When a neutral Pd vacancy in CaPdAu (C2/m) (36-atom cell, from the pure elements) is calculated with vdW-DF2 (remark: doubtful: it includes the strain energy of another functional's geometry), the ΔEf is 0.9 eV. We ran LDA+U on paramontroseite vanadium(IV) oxide and found that its density of states N(E) averaged over approximately EF ± 0.4 eV is 0.038 states/eV per atom, its spin polarization P close to the Fermi level is 99.99 % and its largest atomic spin magnetic moment is 1.050 Bohr magnetons. We ran GGA-PBEsol on Au2In2SnBi (R3m) and found that its heat of formation is -0.2 eV atom⁻¹. When VMnAl2 (No. 216) is calculated with GGA-PBEsol (remark: doubtful: the gap is so narrow that the bands may be inverted), the me* is 0.84 m₀. When UBN (No. 63) is calculated with HSE06 hybrid DFT, the calculated Eg is 0.0 eV. We ran MACE-MPA-0+D3(BJ) (machine-learned potential) on LiSr4Bi3O12 (No. 229) and found that its heat of formation is -2.0 eV atom⁻¹. When RhCo6Pd (No. 38) is calculated with GGA-PBEsol, the calculated Eg is 0.0 eV. We ran r2SCAN meta-GGA on HfNbIn (I4mm) and found that its lattice parameter a is 3.566 Å and its c-axis lattice parameter is 9.638 Å. We ran r²SCAN+rVV10 on Ge substituting for In (GeIn) (next to 3 As and 1 Sb) in In2Al6AsSb7 (No. 156) (1-in-6 replacement) (remark: doubtful) and found that its net μ_spin per cell is 0.249 Bohr magnetons and its largest atomic spin magnetic moment is 0.028 Bohr magnetons. When neutral As on the Ga site (AsGa) (site 2 of 6) in Ga3AlAs4 (No. 156) (supercell size: 48 atoms) is calculated with r2SCAN meta-GGA, the average outward movement of the atoms coordinating the defect site is 0.145 Å and the maximum host-atom displacement Δr_max is 0.167 Å. When In substituting for Mg (InMg) in Ba2SrMg (No. 123) (1-in-8 replacement) is calculated with HSE06 hybrid DFT (remark: doubtful: it includes the strain energy of another functional's geometry), the substitutional energy is -0.9 eV. We ran HSE06 hybrid DFT on Ag2HgBr4 (silver tetrabromomercurate(II)) (No. 82) and found that its bulk modulus is 9 GPa. When the (110) surface of WTi3Mo2C6 (C2/m) (8.6 Å film) is calculated with GGA-PBEsol, the work function is 4.0 eV. We ran HSE06 hybrid DFT on Sb substituting for Mn (SbMn) in MnSe (manganese monoselenide) (No. 129) (1-in-16 replacement) and found that its net μ_spin per cell is 4 Bohr magnetons and its largest atomic spin magnetic moment is 4.300 Bohr magnetons. We ran r2SCAN meta-GGA on Li substituting for Cu (4-fold site) in Cu4O3 (I41/amd) (1 in 16) and found that its lattice parameter a is 5.786 Å, its c-axis lattice parameter is 9.804 Å, its mean dopant–neighbour distance over the 4 closest atoms is 1.970 Å and its change in average atomic volume is -1.033 %. When h-barium metatitanate is calculated with PBE0, the calculated widest gap in the density of states around EF is 4.065 eV and the calculated occupied-unoccupied gap is 4.065 eV. In experiments on BaTiO3 (P4mm), the band gap is 3.2 eV (undoped).